Computed values

formula  symmetry  case  theory  remark  ionization potential [eV]
(001) Ag$_3$CuIn$_4$Te$_8$ surface  #81  terminated by a half layer of AgIn over 2 Te, AgIn, 2 Te and CuIn, from the bulk band edges  r2SCAN+rVV10  -  4.91
Nd2US5  Pnma  (011) surface, ending in Nd over S, from the bulk band edges  r2SCAN meta-GGA  4f levels left out  3.77
(001) Sr$_2$FeTaO$_6$ surface  #14  terminated by 2 O over FeTa, from the bulk band edges  HSE06 hybrid DFT  -  7.01
(001) YScTe$_3$ surface  #11  terminated by Te over Y, from the bulk band edges  HSE06 hybrid DFT  -  6.71